Computed values

| crystal | space group | system | theory | remark | ¹⁷⁷Hf isotropic hyperfine parameter a_iso [MHz] | axial part (A∥ − A_iso)/2 of the ¹⁷⁷Hf hyperfine tensor [MHz] |
|---|---|---|---|---|---|---|
| monoclinic HfO2 | P2_1/c | N replacing O neighboring Ta replacing Hf, charge -1, spin 1/2, on the O site with 4 Hf at a mean 2.20 Å, about C1 symmetry, nucleus: Hf with 7 O at 2.05 to 2.24 Å, 3.44 Å from the atom with the most spin | HSE06 | hardly checked against measurements for such a metal; the isotropic part lacks core polarization | 19.2 | -0.39 |